[optPBE-vdW] MgY2 (P4/mmm), La atom occupying an Y lattice site (LaY) (13-fold site), sublattice concentration 1/16: energy of substitution = -0.01 eV
[DFT (r2SCAN)] Zr4CoNi (I422): E_form = -0.24 eV atom⁻¹
[optB88-vdW] Ba4CaF10 (I4/m): calculated largest energy gap near the Fermi level = 6.585 eV, calculated HOMO-LUMO energy gap ΔE_HL = 6.585 eV
[hybrid DFT (HSE06)] CsIBr2 (cesium dibromoiodide) (R-3m): volume per atom = 42.6 Å3/atom
[mBEEF] Hf2Nb3C5 (C2/m), W substituting for Nb (site 2 of 2), 1 in 9: electronic DOS in a window of about ±0.4 eV centered on the Fermi energy = 0.283 states/eV per atom
[r²SCAN+SOC] RhCu7 (Fm-3m), neutral N interstitial, 32-atom cell: electronic DOS in a window of about ±0.4 eV centered on the Fermi energy = 0.365 states/eV per atom
[N12] Fe3PtNi4 (R-3m), neutral Fe-on-Pt antisite (FePt), 32-atom supercell: electronic DOS in a window of about ±0.4 eV centered on the Fermi energy = 1.146 states/eV per atom, spin polarization near E_F = -57.79 %, net μ_spin per cell = 44.17 μB, largest atomic spin magnetic moment = 2.604 μB
[DFT-PBEsol] K3H2F (Immm), Se atom occupying a F lattice site (SeF), sublattice concentration 1/5: net μ_spin per cell = 1 μB, largest atomic spin magnetic moment = 0.476 μB
[DFT-PBEsol] Pb6Sn6S8TeSe3 (Cm): E_form = -0.49 eV atom⁻¹
[r²SCAN+D3(BJ)] Sb7PS12 (Pm) (remark: doubtful: the cell and its end members may not have kept one structure): enthalpy of mixing ΔH_mix from the Pnma end members Sb2S3 and P2S3 = 16.49 meV/atom
[MACE-MPA-0 (machine-learned potential)] LaBiO2Te (I4mm), neutral La vacancy defect (VLa), 25-atom host supercell, chemical potentials taken from the elemental phases (remark: doubtful: the cell, or its vacuum, may be too small for this result): defect formation energy = 7.62 eV
[DFT (r2SCAN)] Ba2AgAu4Sb3 (C222), Mg atom occupying an Au lattice site (MgAu) (site 3 of 3), sublattice concentration 1/12: energy of substitution = 0.40 eV
[DFT (r2SCAN)] purple plague (AuAl2): cell parameter a = 6.011 Å [experimental value: a = 6.01 Å (fluorite type)]
[optB88-vdW] Hf2Sn3Se10 (C2/m), 2D form, 2-layer: electron work function = 6.12 eV
[MACE-MPA-0 (machine-learned potential)] InNbO4 (indium niobate) (C2/c): E_form = -2.27 eV atom⁻¹
[N12] InGaAlAs3 (C2), Bi atom occupying an As lattice site (BiAs) (next to 1 Al, 1 Ga and 2 In), sublattice concentration 1/18 (remark: doubtful: it includes the strain energy of another functional's geometry): energy of substitution = 1.29 eV
[DFT-PBEsol] (0 0 1) PdSnS surface (P213), t_film = 12.2 Å: E_vac − E_CBM = 4.77 eV
[SOGGA] In6GaAs2Sb5 (Cm), neutral As vacancy (next to 3 Ga and 1 In), 42-atom cell, from the pure elements (remark: doubtful: it includes the strain energy of another functional's geometry): defect formation energy = 1.82 eV
[MS0] ZrPd2 (I4/mmm), neutral Pd vacancy defect (VPd), 27-atom supercell: electronic DOS in a window of about ±0.4 eV centered on the Fermi energy = 0.542 states/eV per atom
[DFT-PBEsol] (0 0 1) ZrTiSn surface (I4/mmm), t_film = 7.8 Å: electron work function = 3.58 eV
[DFT-PBEsol] AlSi6CGe6 (P1), close pair: calculated HOMO-LUMO energy gap ΔE_HL = 0.000 eV
[MACE-MPA-0 (machine-learned potential)] VGaO3 (Cmcm) (remark: not the ground state; without LO-TO splitting): highest Γ-point phonon frequency = 661 cm⁻¹
[DFT (r2SCAN)] Sr2ZnGeN (P-1), neutral Zn vacancy defect (VZn), 30-atom supercell: electronic DOS in a window of about ±0.4 eV centered on the Fermi energy = 0.178 states/eV per atom
[PET-OMat-S (machine-learned potential)] ZrTi3Cu2Au6 (I4mm): E_form = -0.41 eV atom⁻¹
[HSEsol] Mo3S5Te, I atom occupying a S lattice site (IS) (site 3 of 5) in a sheet, sublattice concentration 1/15 (remark: doubtful): E_vac − E_CBM = 3.88 eV
[r²SCAN+D3(BJ)-ATM] MgY2Zn4 (C2/m): volume per atom = 19.6 Å3/atom
[DFT-PBEsol] NbFe4B2, (100) film, about 8 Å thick (on the ordered crystal's own axes), with Os for the outermost Fe: electron work function = 5.16 eV
[r²SCAN+D3(BJ)+SOC] Mg3Rh3In (R-3m), Cu atom occupying a Rh lattice site (CuRh), sublattice concentration 1/12 (remark: doubtful: it includes the strain energy of another functional's geometry): energy of substitution = 0.99 eV
[hybrid DFT (HSE06)] Zn8Se4TeS3 (R3m): E_form = -0.84 eV atom⁻¹
[r²SCAN50] Cu2TlInS4 (I-4) (remark: doubtful): calculated largest energy gap near the Fermi level = 3.064 eV
[DFT (r2SCAN)] Ta5Cu4Ge4 (P-1): electronic DOS in a window of about ±0.4 eV centered on the Fermi energy = 0.277 states/eV per atom
[DFT (r2SCAN)] FeBi2F8 (C2/m), neutral interstitial Bi (Bi_{i}), 33-atom supercell: net μ_spin per cell = 13 μB, largest atomic spin magnetic moment = 3.615 μB